DFT results

transition-state theory on HSE06-D3(BJ)//r2SCAN+rVV10 run on Si(001)-(2×1) with SB steps having rebonded edges and H passivation away from the reaction site, reaction SiH2Cl2(g) → SiHCl2* + H* (dissociative adsorption) at the two atoms of the upper terrace's last dimer (bare Si and bare Si), 4.73 nm² cell (remark: r2SCAN+rVV10 missed its lab check on barriers) finished: log rate (base 10, s⁻¹ per free site) with the gas at 1 Torr as the initial state, at 400 °C = 2.8, log rate (base 10, s⁻¹ per free site) with the gas at 1 Torr as the initial state, at 600 °C = 2.5, log rate (base 10, s⁻¹ per free site) with the gas at 1 Torr as the initial state, at 800 °C = 2.3, log rate (base 10, s⁻¹ per free site) with the gas at 1 Torr as the initial state, at 1000 °C = 2.2, log10 k_ads→TS (k in s⁻¹) at 400 °C = 10.1, log10 k_ads→TS (k in s⁻¹) at 600 °C = 10.4